With r²SCAN+rVV10, we obtain for (tert-butyl)(dimethylamino)dimethylsilane adsorbed on methyl-terminated amorphous SiO₂ with residual OH (2.8 Si-CH₃ and 1.4 OH per nm²), a model of SiOCH (supercell area of 1.45 nm²) (remark: one patch of a glass that a learned potential made; the slab may have a lower form) a closest approach of the molecule's N to any surface H atom of 1.64 Å and a Bader net charge of the adsorbate of 0.08 e. Calculations on (diethylamino)trimethylsilane adsorbed on amorphous Si3N4 with 4.3 NH2 and 4.3 NH per nm² (1.16 nm² cell) with r²SCAN+rVV10 (remark: one patch of a glass that a learned potential made; the slab has a lower form) yield a closest approach of the molecule's N to any surface H atom of 2.25 Å and a Bader net charge of the adsorbate of 0.00 e.